r²SCAN predicts that tetragonal Pt6SnTe2 in I4mm has an absorptive part of the interband relative permittivity at 0.5 eV of 57, an absorptive part of the interband relative permittivity at 0.75 eV of 36, an absorptive part of the interband relative permittivity at 1 eV of 50, an absorptive part of the interband relative permittivity at 1.25 eV of 37, an absorptive part of the interband relative permittivity at 1.5 eV of 26 and an absorptive part of the interband relative permittivity at 2 eV of 32. r²SCAN predicts that Sc2In3Ga3 in Pmmm has an absorptive part of the interband relative permittivity at 0.5 eV of 51, an absorptive part of the interband relative permittivity at 0.75 eV of 24, an absorptive part of the interband relative permittivity at 1 eV of 36, an absorptive part of the interband relative permittivity at 1.25 eV of 37, an absorptive part of the interband relative permittivity at 1.5 eV of 42 and an absorptive part of the interband relative permittivity at 2 eV of 32. r²SCAN predicts that tetragonal MgPd6Zn in P4/mmm has an absorptive part of the interband relative permittivity at 3 eV of 9.8 and an absorptive part of the interband relative permittivity at 5 eV of 4.9. r²SCAN predicts that Sc5CSe5 in C2/m has an absorptive part of the interband relative permittivity at 3 eV of 8.8 and an absorptive part of the interband relative permittivity at 5 eV of 8.1. r²SCAN predicts that hexagonal Ta2Co3Ga in P6_3/mmc has an absorptive part of the interband relative permittivity at 3 eV of 16 and an absorptive part of the interband relative permittivity at 5 eV of 9.4. r²SCAN+U predicts that cubic CsMg4Mn6O15 in Im-3m has an absorptive part of the interband relative permittivity at 3 eV of 2.5 and an absorptive part of the interband relative permittivity at 5 eV of 7.3. r²SCAN+rVV10 gives hexagonal K2Zn2BiAs in P-6m2 an absorptive part of the interband relative permittivity at 3 eV of 11 and an absorptive part of the interband relative permittivity at 5 eV of 4.5. r²SCAN predicts that tetragonal Sc4Ru3Ir in I4/mmm has an absorptive part of the interband relative permittivity at 0.5 eV of 32, an absorptive part of the interband relative permittivity at 0.75 eV of 10, an absorptive part of the interband relative permittivity at 1 eV of 4.8, an absorptive part of the interband relative permittivity at 1.25 eV of 4.1, an absorptive part of the interband relative permittivity at 1.5 eV of 5.2 and an absorptive part of the interband relative permittivity at 2 eV of 9.9. r²SCAN gives hexagonal YRh2Ge in P6_3/mmc an absorptive part of the interband relative permittivity at 3 eV of 10 and an absorptive part of the interband relative permittivity at 5 eV of 8.5. r²SCAN gives cubic MgAuAs in F-43m an absorptive part of the interband relative permittivity at 3 eV of 13 and an absorptive part of the interband relative permittivity at 5 eV of 12. r²SCAN gives monoclinic Ca2MgZn2 in C2/c an absorptive part of the interband relative permittivity at 0.5 eV of 113, an absorptive part of the interband relative permittivity at 0.75 eV of 69, an absorptive part of the interband relative permittivity at 1 eV of 40, an absorptive part of the interband relative permittivity at 1.25 eV of 24, an absorptive part of the interband relative permittivity at 1.5 eV of 15 and an absorptive part of the interband relative permittivity at 2 eV of 6.8. r²SCAN predicts that tetragonal BaIr2Ge2 in I4/mmm has an absorptive part of the interband relative permittivity at 3 eV of 10 and an absorptive part of the interband relative permittivity at 5 eV of 6.7. r²SCAN+rVV10 gives monoclinic NaVTe2 in C2/m an absorptive part of the interband relative permittivity at 3 eV of 6.7 and an absorptive part of the interband relative permittivity at 5 eV of 6.1. r²SCAN+rVV10 gives La8Ge3PTe4 in R-3m an absorptive part of the interband relative permittivity at 3 eV of 9.3 and an absorptive part of the interband relative permittivity at 5 eV of 8.9. r²SCAN gives orthorhombic NbPd6Au5 in Cmmm an absorptive part of the interband relative permittivity at 3 eV of 15 and an absorptive part of the interband relative permittivity at 5 eV of 5.6. r²SCAN predicts that orthorhombic Zr3NbZn2 in Cmmm has an absorptive part of the interband relative permittivity at 0.5 eV of 111, an absorptive part of the interband relative permittivity at 0.75 eV of 66, an absorptive part of the interband relative permittivity at 1 eV of 37, an absorptive part of the interband relative permittivity at 1.25 eV of 27, an absorptive part of the interband relative permittivity at 1.5 eV of 22 and an absorptive part of the interband relative permittivity at 2 eV of 22.